Crystal	Space group	System	Functional	Remark	Result	lab value
Cu2CdSnS4	Ama2	-	DFT-r2SCAN	-	density 4.723 g/cm³; mean NN distance 2.333 angstrom; lattice parameter a 7.868 angstrom; b-axis length 7.858 angstrom; cell length c 11.06 angstrom	Cu2CdSnS4 (stannite, I-42m): density 4.778 g/cm³ (300 K, X-ray)
rhombohedral zinc nitride (Zn3N2)	R-3c	-	DFT-r2SCAN	-	density 6.583 g/cm³; mean NN distance 2.015 angstrom; lattice parameter a 5.279 angstrom; Zn-site bond length averaged over the 4 nearest neighbours 2.114 angstrom	Zn3N2 (cubic D5_3 type, Ia-3): density 6.22 g/cm³
trigonal MoSeTe	P3m1	-	r²SCAN+rVV10	-	density 7.276 g/cm³; mean NN distance 2.606 angstrom; lattice parameter a 3.404 angstrom; cell length c 6.878 angstrom; Mo-site bond length averaged over the 6 nearest neighbours 2.642 angstrom	-
orthorhombic BaCaAg4Ge2S8	P222	-	DFT-HSE06	-	density 4.587 g/cm³; mean NN distance 2.407 angstrom; lattice parameter a 6.799 angstrom; b-axis length 6.981 angstrom; cell length c 7.708 angstrom; Ba-site bond length averaged over the 8 nearest neighbours 3.315 angstrom	-
FeZn6	Fm-3m	spins alternating (111) planes	DFT-r2SCAN	-	density 7.312 g/cm³; mean NN distance 2.616 angstrom	-
C2H8CdI2N4Te2	P21/c	-	HSE06+D3	-	density 3.361 g/cm³; mean NN distance 1.437 angstrom; lattice parameter a 10.83 angstrom; b-axis length 8.060 angstrom; cell length c 16.08 angstrom; conventional unit-cell parameter β 92.83 °	-
rhombohedral CdHg3Se4	R3m	-	DFT-r2SCAN	-	density 7.249 g/cm³; mean NN distance 2.673 angstrom; lattice parameter a 4.373 angstrom; cell length c 42.75 angstrom; Se-site bond length averaged over the 4 nearest neighbours 2.676 angstrom	-
rhombohedral CsLaSeTe	R3m	-	DFT-HSE06	-	density 4.997 g/cm³; mean NN distance 3.267 angstrom; lattice parameter a 4.608 angstrom; cell length c 25.93 angstrom; Se-site bond length averaged over the 3 nearest neighbours 3.056 angstrom	-
TiFeCo4	F-43m	-	DFT-PBEsol	doubtful	density 8.176 g/cm³; mean NN distance 2.430 angstrom; lattice parameter a 6.509 angstrom; Ti-site bond length averaged over the 16 nearest neighbours 2.729 angstrom	-
rhombohedral In4BSb5	R-3m	-	DFT-r2SCAN	-	density 6.970 g/cm³; mean NN distance 2.890 angstrom; lattice parameter a 4.099 angstrom; cell length c 52.99 angstrom; B-site bond length averaged over the 6 nearest neighbours 2.664 angstrom	-
Ca8Hg6AlCd	Cmmm	-	DFT-r2SCAN	-	density 6.483 g/cm³; mean NN distance 3.229 angstrom; lattice parameter a 7.546 angstrom; b-axis length 14.99 angstrom; cell length c 7.535 angstrom; Hg-site bond length averaged over the 8 nearest neighbours 3.255 angstrom	-
trigonal Ti4S2Se5Te	P3m1	-	r²SCAN+D3(BJ)	-	density 4.951 g/cm³; mean NN distance 2.519 angstrom; lattice parameter a 3.524 angstrom; cell length c 24.27 angstrom; Ti-site bond length averaged over the 6 nearest neighbours 2.542 angstrom	-
tetragonal LuOs2Ge2	I4/mmm	-	DFT-PBEsol	-	density 13.55 g/cm³; mean NN distance 2.584 angstrom; lattice parameter a 4.183 angstrom; cell length c 9.814 angstrom; Lu-site bond length averaged over the 16 nearest neighbours 3.211 angstrom	-
Ag8In3Sn	R3m	-	DFT-r2SCAN	-	density 9.119 g/cm³; mean NN distance 2.916 angstrom	-
orthorhombic CoNiAg6	Cmmm	-	DFT-PBEsol	-	density 10.38 g/cm³; mean NN distance 2.629 angstrom; lattice parameter a 2.928 angstrom; b-axis length 4.575 angstrom; cell length c 18.27 angstrom; Ag-site bond length averaged over the 14 nearest neighbours 2.913 angstrom	-
monoclinic C6H9GaF3NO	P2_1/c	-	r²SCAN+D3(BJ)	-	density 1.970 g/cm³; mean NN distance 1.225 angstrom; lattice parameter a 7.709 angstrom; conventional unit-cell parameter β 91.45 °; Ga-site bond length averaged over the 4 nearest neighbours 1.838 angstrom	-
monoclinic Ba2CaNbSe6	C2/m	-	DFT-r2SCAN	-	density 5.010 g/cm³; mean NN distance 2.738 angstrom; lattice parameter a 12.97 angstrom; b-axis length 6.892 angstrom; cell length c 8.012 angstrom; conventional unit-cell parameter β 125.3 °	-
trigonal SnPbC2	P3m1	-	r²SCAN+rVV10	-	density 8.119 g/cm³; mean NN distance 2.099 angstrom; lattice parameter a 3.501 angstrom; cell length c 26.98 angstrom; average first-shell bond length around the Sn site 2.165 angstrom	-
tetragonal CaZrPb2O6	P4mm	-	DFT-r2SCAN	-	density 7.146 g/cm³; mean NN distance 2.151 angstrom; lattice parameter a 4.137 angstrom; cell length c 8.713 angstrom; average first-shell bond length around the Zr site 1.942 angstrom	-
monoclinic Na4Au2I5Cl	C2/m	-	DFT-HSE06	-	density 5.114 g/cm³; mean NN distance 2.872 angstrom; lattice parameter a 7.972 angstrom; b-axis length 12.97 angstrom; cell length c 7.940 angstrom; conventional unit-cell parameter β 113.9 °	-
tetragonal PbAg2S2	I4_1/amd	-	DFT-HSE06	-	density 6.778 g/cm³; mean NN distance 2.504 angstrom; lattice parameter a 6.096 angstrom; cell length c 12.85 angstrom; Pb-site bond length averaged over the 6 nearest neighbours 3.032 angstrom	-
orthorhombic Ti3Ir2NiIn2Si	Amm2	ordered, space group Pm, 55% unlike pairs	DFT-r2SCAN	-	density 10.00 g/cm³; mean NN distance 2.549 angstrom; lattice parameter a 6.114 angstrom; b-axis length 12.62 angstrom; cell length c 7.265 angstrom	-
orthorhombic Cd4SnSe2Te3	Imm2	-	DFT-r2SCAN	-	density 6.880 g/cm³; mean NN distance 2.940 angstrom; lattice parameter a 4.237 angstrom; b-axis length 5.977 angstrom; cell length c 21.14 angstrom; Cd-site bond length averaged over the 6 nearest neighbours 2.990 angstrom	-
HfZr3S6Se2	P3m1	-	r²SCAN+rVV10	-	density 4.693 g/cm³; mean NN distance 2.591 angstrom; lattice parameter a 3.692 angstrom; cell length c 24.06 angstrom; Zr-site bond length averaged over the 6 nearest neighbours 2.604 angstrom	-